tetragonal BaTi2Ir2 (#139) / PBEsol / mean density of states in a window of roughly ±0.2 eV centred on EF: 1.015 states/eV per atom